Calculated properties

Cu3SiAsSe3 in Pmn21
functional: DFT (r2SCAN)
formation energy: -0.22 eV atom⁻¹

Cu3AlTe2I2 in P-4m2
functional: DFT (r2SCAN)
density ρ: 5.50 g/cc
decomposition energy (negative if stable): 60 meV/atom
atomization energy per atom: 3.10 eV atom⁻¹

RbTlIn2TeSe3 in C2
functional: r2SCAN+rVV10
V/N: 30.2 A^3/atom

BaTa2Se4 in Pbcm, temperature: 300
functional: Boltzmann equation in r2SCAN
isotropic average of the lattice thermal conductivity tensor at 300 K (Boltzmann transport, r2SCAN meta-GGA): 3.78 W/m-K
lowest principal lattice thermal conductivity at 300 K from the phonon Boltzmann equation with r2SCAN force constants: 1.88 W/m-K
ratio of maximum to minimum directional lattice thermal conductivity at 300 K from the Boltzmann transport equation with the r2SCAN functional: 2.77
mean phonon Γ/ω at 300 K (r2SCAN BTE): 0.64 %
relative coherence contribution to the lattice thermal conductivity at 300 K (BTE, r2SCAN): 2.37 %

PtSnSe in R3, gap: HSE06, wavelength: 589, thickness: 500
functional: an independent-particle absorption spectrum (r2SCAN+rVV10, shifted to HSE06's gap)
computed offset of the absorption edge above Eg: 0.31 eV
refractive index at a wavelength of 589 nm: 5.10
589 nm birefringence: 0.093

YTiNbO6 in Pna21
functional: DFT (r2SCAN)
V/N: 11.7 A^3/atom

BiScO4 in P2/c
functional: DFT (r2SCAN)
magnetic moment per atom: 0.00 μB/atom

WMo2Tc in Fm-3m, (331) surface
functional: DFT (r2SCAN)
surface formation energy: 3.16 J/m^2